Simulation summary

According to HISS, V_O near the SiO2/Si0.75Ge0.25(001) interface, Si0.75Ge0.25 strained to Si (5.7 Å into the amorphous SiO2 from interface 1, total charge 0, reaction: Si-Si + HF → Si-F + H-Si) (remark: one path at one site in one model; an end point may not be fully relaxed; the reactants have a lower arrangement; not checked against measurements) has an energy of the initial state relative to the neutral site alone and HF in the gas of 0.11 eV.
According to RPBE, an ordinary C-O bond near the interface of SiO2 with 4H-SiC(1-100) (0.4 Å into the amorphous SiO2 from interface 1, total charge 0, reaction: C-O + HF → C-F + H-O) (remark: one path at one site in one model; may include a change elsewhere in the stack; not checked against measurements) has an energy of the initial state relative to the neutral site alone and HF in the gas of 0.50 eV, an energy of the transition state relative to the neutral site alone and HF in the gas of 2.26 eV and an energy of the final state relative to the neutral site alone and HF in the gas of 1.52 eV.